The recoil ejection of CuH from the surface of clean Cu(110) surface after addition of 1.4 H/nm² (4.787 eV outward recoil normal to the surface applied to all of CuH including shared ligands, one trajectory, 7 Cu-Cu and 2 H-Cu bonds to the surface, Cu 0.51 Å below the highest atom, A = 0.72 nm², T = 0 K) was studied in r2SCAN molecular dynamics, where its rise of the CuH (at 13.99 fs) equals 0.520 Å, its rise of the CuH (at 29.39 fs) equals 1.04 Å, its rise of the CuH (at 44.79 fs) equals 1.51 Å, its rise of the CuH (at 64.16 fs) equals 2.01 Å, its rise of the CuH (at 88.36 fs) equals 2.54 Å and its rise of the CuH (at 115.86 fs) equals 3.02 Å.